According to r2SCAN, WNb₆Pd [I4/mmm] has a density ρ of 10.14 g/cm^3, an average nearest-neighbor distance of 2.810 Å, a lattice parameter along the a axis of 4.606 Å, a lattice parameter c of 13.08 Å and an average W-site bond length (14 nearest neighbors) of 2.998 Å.

At the r2SCAN+rVV10 level, InGa₃PSb₃ [P3m1] (+2% [0001] uniaxial strain) shows a volume per atom of 28.1 A^3/atom.

At the PET-OMAD-S (machine-learned potential) level, CaLaSbTe [R3m] (remark: without LO-TO splitting) shows a highest Γ-point phonon frequency of 180 cm⁻¹.

At the HISS+SOC level, SrLa₂S₂F₄ [I4/mmm] shows a Debye temperature (elastic) of 392.1 K.

According to HSE06, Sn₉Si [R3m] has a D(E) averaged from about 0.2 eV below to about 0.2 eV above E_F of 0.031 states/eV per atom.

According to r2SCAN, HfZrRh4 [F-43m] has a softest optical mode frequency at q = 0 (negative if unstable) of -96.80 cm⁻¹.

At the rVV10 level, In₂ZrN₂ [R-3m] shows a C13 of 10.92 GPa, a C33 of 41.46 GPa, a C44 of 6.88 GPa and a Poisson's ratio ν_H in the Hill approximation of 0.295.

At the r2SCAN+SOC level, Ru2RhNiAl4 [Pmm2] (-3% uniaxial strain along [100], other dimensions held) shows an E_strain of 13.78 meV per atom and a uniaxial tensile stress (negative in compression) of -11.79 GPa.

According to PET-OMat-S (machine-learned potential), SnCd₂Zn₃Te₆ [P3m1] (remark: without LO-TO splitting) has a highest Γ-point phonon frequency of 170 cm⁻¹.

According to PBEsol, LiNa₂BN₂ [I4/mmm] has a volume per atom of 13.4 A^3/atom.

At the HSEsol level, Mg3Rh2Cu [Cmmm] shows a D(E) averaged from about 0.2 eV below to about 0.2 eV above E_F of 0.171 states/eV per atom, a Hill shear modulus of 61.06 GPa, an E_VRH of 155.3 GPa, a Poisson's ratio ν_H in the Hill approximation of 0.272, an isotropic aggregate V_P of 5.459 km s⁻¹ and a v_t (polycrystal) of 3.054 km s⁻¹.

At the r2SCAN level, HfZrRu₂Sn₂ [P-4m2] shows a volume per atom of 21.1 A^3/atom.

According to r2SCAN, BaIn₂TeSe₃ [C2] (under biaxial strain of -3% in the (100) plane) has a volume per atom of 32.3 A^3/atom.

According to r2SCAN, AlPdNiIn [F-43m] has a ΔE_f of -0.46 eV atom⁻¹.

According to LDA, CaCuAl [P-6m2] has a ΔE_f of -0.20 eV atom⁻¹.

According to PBEsol, Mg3HgTe4 [Pm] has an electron effective mass of 0.12 m0.

At the PBEsol level, MgMn₃SeTe₃ [C2] shows an electron effective mass of 2.23 m0.

According to PBEsol, TaV₃Sn₄ [Amm2] has a ΔE_f of -0.02 eV atom⁻¹.

At the MN15-L level, Ga₂AlNP₂ [I-4m2] shows an orientationally averaged effective hole mass (harmonic average) of 0.335 m0.

At the r2SCAN level, LaAu₃Ge [Cm] (remark: doubtful: it includes the strain energy of another functional's geometry) shows a ΔE_f of -0.62 eV atom⁻¹.

At the r2SCAN level, PdAuZn [I4mm] (+2.25% biaxial strain in the (001) plane) (remark: without LO-TO splitting) shows a highest Γ-point phonon frequency of 188 cm⁻¹.

At the PET-OMAD-S (machine-learned potential) level, V2CuC [R3m] shows a softest optical mode frequency at q = 0 (negative if unstable) of 125.5 cm⁻¹.

At the r2SCAN+SOC level, Nb₃Pd [Cmmm] shows a volume per atom of 17.1 A^3/atom.

According to PBEsol, Na3ZnF6 [C2/m] has a D(E) averaged from about 0.2 eV below to about 0.2 eV above E_F of 0.982 states/eV per atom, a Hill shear modulus of 16.16 GPa, an E_VRH of 43.46 GPa, a Poisson's ratio ν_H in the Hill approximation of 0.344, an isotropic aggregate V_P of 4.594 km s⁻¹ and a v_t (polycrystal) of 2.239 km s⁻¹.